Simulation summary

We ran r²SCAN on a Cu atom occupying a Mn lattice site (8-fold site) in La$_3$Mn$_2$O$_{14}$Sb$_3$ (R$\bar{3}$m) (on 1 of 4 sublattice sites) and found that its substitution energy is 2.86 eV.
We ran r²SCAN on an Au atom occupying a Ni lattice site in inverse spinel Fe$_2$NiO$_4$ (Imma) (on 1 of 4 sublattice sites) (remark: doubtful: two programs disagree under PBEsol) and found that its substitution energy is 3.90 eV.
When Bi substituting for Ge (next to 3 Se and 3 Te) in Sn2Ge2SeTe3 (R3m) (1 in 8) is calculated with r²SCAN, the substitution energy is 0.28 eV.
We ran PBEsol on an Al atom occupying an In lattice site in weberite-type Ag$_2$F$_7$InMg (on 1 of 4 sublattice sites) and found that its substitution energy is -4.30 eV.
When Ga substituting for Ni (next to 4 Fe, 2 Ni and 6 Pt) in Fe3Co2Pt3Ni4 (Pmm2) (1 in 16) is calculated with PBEsol, the substitution energy is -0.59 eV.
We ran PET-OMAD-S (machine-learned potential) on a Cd atom occupying an In lattice site in AuBiInNi$_3$ (P3m1) (on 1 of 6 sublattice sites) and found that its substitution energy is 0.21 eV.
We ran r²SCAN on a F atom occupying an O lattice site (2-fold site) in ClGdO$_3$Se (Pnma) (on 1 of 12 sublattice sites) and found that its substitution energy is -0.23 eV.
When a Ti atom occupying a Sc lattice site (site 2 of 2) in GaN$_4$Sc$_2$Y (Pm) (on 1 of 8 sublattice sites) is calculated with r²SCAN+rVV10, the substitution energy is 1.13 eV.